Calculated properties

| Crystal | Space group | System | Method | Remark | Result |
|---|---|---|---|---|---|
| reaction RuF5* → RuF4* + F* on Al-terminated RuAl(100) precovered with 2.8 CH3CH(CH2)CH3 per nm² | - | 1.07 nm² surface supercell | r2SCAN+rVV10//rev-vdW-DF2 | the same calculation in rev-vdW-DF2 missed its lab check on clean surfaces' barriers | energy of the transition state less that on the clean surface, both relative to the gas 0.39 eV |
| cubic perovskite SrTiO3 | - | Pt atom occupying a Ti lattice site (PtTi) | r2SCAN meta-GGA | this charge state isn't settled | Bader charge of the Pt atom (defect charge +4) 2.03 e; Bader charge of the Pt atom (defect charge +2) 1.94 e; Bader charge of the Pt atom (defect charge +1) 1.86 e; Bader charge of the Pt atom (defect charge 0) 1.68 e; Bader charge of the Pt atom (defect charge -2) 1.21 e |
| decomposition of SiCl2OC(CH3)(CHC(CH3)(O))* into SiClOC(CH3)(CHC(CH3)(O))* and Cl* on the Sc/Si termination of ScSi(010) (c < a < b axis convention) | - | - | rev-vdW-DF2 | - | Si-Cl distance in the transition state (breaking bond) 3.03 Å; magnitude of the transition state's imaginary frequency (rigid slab) 64 cm-1; net Bader charge on the adsorbate in the transition state -2.17 e; zero-point correction to the forward barrier 0.00 eV |
| β-Si3N4(0001) surface with 6.0 NH2 and 6.0 NH groups per nm² | - | C atom (in C4H12N2Si; bonded to 3 H and N; one of 4 alike) of the adsorbed product of the step N-SiH(NMe2)2* + H → N-Si(NMe2)2* + H2 (earlier: SiH(NMe2)3 binds at N-H and loses NMe2 as HNMe2), 0.67 nm⁻² coverage | PBEsol ΔSCF on r2SCAN+rVV10 geometries | not checked against measurements; the product may have lower forms | core-level C 1s binding-energy shift (relative to C bonded to 3 H and N in gaseous SiH(NMe2)3) -1.20 eV |
| hydroxyl-terminated α-Al2O3(0001) (15.3 μ-OH/nm²) | - | band of the O-H stretch of OH bonded to two Al (the higher in wavenumber of 2 such; 3 modes per cell) at the reacting site before the step Ru(dmbd)(CO)3 → Ru(dmbd)(CO)2* + CO (dmbd = 2,3-dimethylbutadiene), 1.4 nm² supercell | rev-vdW-DF2 | - | mean length of the stretching bonds 0.968 Å |
| amorphous In-Ga-Zn oxide (In:Ga:Zn = 1:3:6) | - | In atom (bonded to 5 O; to 6 O without the defect; 2.45 Å from the defect) at an O vacancy (charge 0; the missing O was bonded to 3 In and 1 Zn; nearest metals In at 2.0 Å, Zn at 2.4 Å, In at 2.5 Å, In at 2.5 Å and In at 3.0 Å) | r2SCAN meta-GGA | such values missed their lab check, which had only other elements; a learned potential made the glass; it may ionize in a larger cell | quadrupole coupling C_Q of ¹¹⁵In -194 MHz; field-gradient asymmetry η 0.86 |
| amorphous Ga2O3 | - | one N2 molecule, at one cell's lowest site, centred 2.19 Å from the nearest atom of the undisturbed glass, closest contact N to O 2.51 Å, at rest | r2SCAN+rVV10 | a learned potential made the glass; bonds of the glass change | Bader charge of the molecule -0.07 e; bond length in the molecule 1.112 Å; largest displacement of an atom of the glass 0.48 Å; strain energy of the glass 0.39 eV; strain energy that stays once the gas is removed 0.04 eV |
| adsorbate-free Pt(111) | - | C atom (in CO; bonded to O, and to 3 Pt of the surface) of the adsorbed product of the step CCTBA → CO* + C11H10Co2O5* (CCTBA dissociates at its Co-C bond), 0.94 nm⁻² coverage | r2SCAN+rVV10 | the program warned about the relaxation's electronic state; the product may have lower forms | bond length C-O 1.18 Å; shortest bond length C-Pt (to the surface) 2.08 Å; longest bond length C-Pt (to the surface) 2.12 Å; height above the adsorbate-free surface's top heavy atom 1.4 Å |
| (110) surface of tungsten, initially bare, with 3.5 hydrogen atoms added per square nanometer | - | recoil ejection of W from the surface, W pushed directly away from the surface along its normal, 10 W-W and 1 W-H bonds holding it, 1.06 Å beneath the uppermost atom, 0.85 nm² cell at 0 K | r2SCAN molecular dynamics | this method missed its lab check on differences between elements' cohesive energies; the free atom's calculated spin isn't the real one's; it passes close to another atom; from the kinematics of one elastic head-on hit from behind, so not a sputtering threshold | minimum He ion energy to give the threshold recoil 129 eV; minimum Ne ion energy to give the threshold recoil 30.2 eV; minimum Ar ion energy to give the threshold recoil 18.4 eV; minimum Kr ion energy to give the threshold recoil 12.5 eV; minimum Xe ion energy to give the threshold recoil 11.1 eV; minimum electron energy to give the threshold recoil 577 keV |
| wurtzite CdS | P63mc | interstitial Li | DD-RSH-CAM | - | distance from the Li atom to its nearest neighbour, S (charge +1) 2.45 Å |
| rearranged form of bare monoclinic HfO2(001), then modified (O replaced by 2 Cl: 2.8 per nm²) | - | recoil ejection of Hf from the surface, kick along the outward normal to the Hf atom, which has 4 Hf-O and 2 Hf-Cl bonds to the surface and lies 3.39 Å below the highest atom, 1.06 nm² cell at 0 K | RPBE on r2SCAN geometries | not checked against measurements | frozen-atom removal energy (to take neutral Hf far away with every atom frozen) 21.45 eV |
| a single Ta adatom on graphene under 3% of biaxial tension | - | - | r2SCAN+rVV10 | this method missed its lab check on metal adatoms | adsorption energy from the free atom (negative if bound) -2.101 eV |